Compound & System & Method & Remark & log10(rate/s⁻¹) per free site, from the gas at 1 Torr and 350 °C & log10 k (k in s⁻¹) at 150 °C, starting from the adsorbed state & log10 k (k in s⁻¹) at 250 °C, starting from the adsorbed state & log10 k (k in s⁻¹) at 350 °C, starting from the adsorbed state \\
\hline
α-AlF3(01-12), six-coordinated site & ligand transfer F* + NbCl5 → Cl* + NbFCl4, which hands Cl to a top Al atom (originally bonded to 6 F), 1.92 nm² cell & transition-state theory on RPBE//r2SCAN+rVV10 & r2SCAN+rVV10 missed its lab check on barriers; a higher saddle may lie on the way; a lower path may exist & -7.9 & 0.1 & 2.5 & 4.2 \\